DFT results

- Pb2SnTeO4Br2 in Amm2, no. 38: r2SCAN+SOC average electron effective mass 0.36 m_0
- C2F3N in Cmc21, no. 36, at 3 GPa: r2SCAN+D3(BJ) average electron effective mass 2.08 m_0
- LaCsS2 in R-3m, no. 166: DFT-LDA average electron effective mass 0.57 m_0
- ordered Ge0.5Si0.5O2 in Fdd2, no. 43, +3% strain along the [001] axis, no transverse cell relaxation: GGA-PBEsol average electron effective mass 0.49 m_0